Q: What does PBEsol give for monoclinic Cd2 Pb1 S5 Sn2 (space group #12)?
A: The V/N is 22.6 Å³ per atom.

Task: estimate the r2SCAN result for V substituting for Cr in CrCuAl2 (space group P4/mmm) (1 in 8) (remark: doubtful: it relaxed to a cell whose proportions differ from the given one's by over 8%).
Answer: ΔE_sub -0.42 eV